* SrZnO2 (P3121): DFT (r2SCAN) electron density of states mass 0.38 m_e, effective density of conduction states at 300 K 5.9e+18 per cm³, distance to the next conduction band 2.55 eV, hole mass 4.8 m_e, hole density of states mass 6.0 m_e, effective density of valence states at 300 K 3.7e+20 per cm³
* Ra2BiI (R-3m): r2SCAN+rVV10 field gradient Vzz (Ra) 10.3 ×10²¹ V/m², field gradient's asymmetry (Ra) 0.00, field gradient Vzz (Bi) 10.4 ×10²¹ V/m², field gradient's asymmetry (Bi) 0.00, quadrupole coupling size (Bi) 106 MHz, highest NQR line (Bi) 17.7 MHz
* Sr2AuSn (P4/mmm): DFT (r2SCAN) permittivity at 633 nm (ε1) -6.9, permittivity at 633 nm (ε2) 9.7
* La2MgMnO6 (C2/m): r2SCAN+U mean Bader basin volume (La) 17.3 Å³, mean Bader basin volume (Mg) 4.3 Å³, mean Bader basin volume (Mn) 6.4 Å³, mean Bader basin volume (O) 11.9 Å³
* NaCa2VF8 (Cmmm): r2SCAN+U electron density of states mass 23 m_e, effective density of conduction states at 300 K 2.7e+21 per cm³, distance to the next conduction band of its spin 1.75 eV, distance to the conduction bottom of the other spin 1.25 eV, hole mass 47 m_e, hole density of states mass 16 m_e
* Na6VF8 (Fm-3m): r2SCAN+U shifted to the HSE06 gap refractive index at long wavelengths 1.36, electronic permittivity 1.86, refractive index at 589 nm 1.37, Abbe number 85, onset of direct absorption at 1 per μm 7.69 eV, computed onset above band gap 4.56 eV
* ScRhIn (Pnma): DFT (r2SCAN) resistivity times mean free path along worst axis 41.6 ×10⁻¹⁶ Ω m²
* CePt2Si2 (P4/nmm): DFT (r2SCAN) net magnetic moment 0.00 μB/atom
* EuAmO4 (R-3m): DFT (r2SCAN) formation energy -2.93 eV/atom
* MgRu2As2 (I4/mmm): DFT (r2SCAN) field gradient Vzz (Mg) -0.85 ×10²¹ V/m², field gradient's asymmetry (Mg) 0.00, quadrupole coupling size (Mg) 4.08 MHz, highest NQR line (Mg) 1.23 MHz, field gradient Vzz (Ru) -0.76 ×10²¹ V/m², field gradient's asymmetry (Ru) 0.00
* GeSbP (Pm): r2SCAN+rVV10 volume 25.4 Å³/atom
* C8H5NO2 (P-1): r2SCAN+rVV10 bulk over shear modulus 2.65, longitudinal sound speed 3.93 km/s, transverse sound speed 1.97 km/s, mean sound speed 2.21 km/s, Debye temperature 307 K, minimum lattice thermal conductivity 0.95 W/(m K)